Simulation summary

r2SCAN predicts that Ga4SiGe3O14 (No. 166) has a formation energy from the elements of -1.87 eV atom⁻¹.

RPA@r2SCAN predicts that TaZrB4 (No. 71) has a formation energy from the elements of -0.87 eV atom⁻¹.

SevenNet-0 (machine-learned potential) predicts that Cu3RhTi4 (No. 99) has a formation energy from the elements of -0.30 eV atom⁻¹.

PET-OMAD-S (machine-learned potential) gives Ga4AsSb3 (I-42m) a formation energy from the elements of -0.16 eV atom⁻¹.